First-principles data

According to r2SCAN meta-GGA, the crystalline HfZr–ZrO₂ interface, with 4.5 O/nm² at the interface (remark: a learned potential made the glass; this method failed its lab check) has an effective work function of 3.521 eV.
According to r2SCAN meta-GGA, crystalline MoWN2 on amorphous HfO2 with 4.5 O/nm² between them (remark: a learned potential made the glass; this method failed its lab check) has an effective work function of 4.940 eV.
According to r2SCAN meta-GGA, the largely disordered Lu₃Ta–HfO₂ interface, with 2 O/nm² at the interface (remark: a learned potential made the glass; this method failed its lab check) has an effective work function of 3.505 eV.
According to r2SCAN meta-GGA, the crystalline W₃NbC₄–HfO₂ interface, with 4.5 O/nm² at the interface (remark: a learned potential made the glass; this method failed its lab check) has an effective work function of 4.303 eV.